{"compound": "BaLaMnFeO6", "space_group": "R3", "method": "r2SCAN+U", "theoretical density [g/cm^3]": 6.66, "energy above the convex hull of competing phases [meV atom⁻¹]": 33}
{"compound": "Zr4V5Mo3", "space_group": "P-6m2", "method": "r²SCAN", "theoretical density [g/cm^3]": 7.18, "energy above the convex hull of competing phases [meV atom⁻¹]": 42, "energy of cohesion [eV atom⁻¹]": 5.29, "density of states at the Fermi level [per eV per atom]": 0.99}